[DFT (PBE)] TaSbNbAsO10 in No. 38: mean distance from Sb to its 5 nearest neighbours = 1.954 Å